{"formula": "1.1 µm of Al3InP4, doped to 1e15 cm⁻³", "xc": "PBE phonon scattering with HSE06-matched bands in an energy-diffusion equation", "electron drift velocity v_n at electrical breakdown [10⁷ cm/s]": 0.661}